Calculated properties

formula & case & functional & remark & polarisation along the film normal at mid-thickness as a proportion of its bulk value [%] \\
\hline
CoSi$_{2}$(001)/Pca2_1-Hf$_{0.5}$Zr$_{0.5}$O$_{2}$(001)/CoSi$_{2}$(001) junction in short circuit with Si termination of both electrodes & 8 cation planes thick, ordered alloy, fluorite-type CoSi2 strained to fit the film, abrupt single-domain model, polarization counted from cubic fluorite, with 1/2 O removed for each outermost cation at its top interface, polarized toward the top interface & r2SCAN+rVV10 & not checked against measurements; the electrode is strained by up to 5.1% & 97 \\
short-circuited Mo(110)/Hf$_{0.5}$Zr$_{0.5}$O$_{2}$(001)/Mo(110) capacitor with a polar Pca2_1 film & 8 cation planes thick, ordered alloy, bcc Mo strained to fit the film, abrupt single-domain model, polarization counted from cubic fluorite, with Sr in place of all the outermost cations and 1 O removed for each outermost cation at its top interface, polarized toward the top interface & r2SCAN+rVV10 & not checked against measurements; the film became distorted at an interface & 118 \\